{"compound": "monoclinic Ca3 Co2 O12 V3", "space_group": "C2/c, monoclinic", "method": "r2SCAN+U", "remark": "the magnetic order is undecided", "total magnetic moment per atom [μB per atom]": 0.17}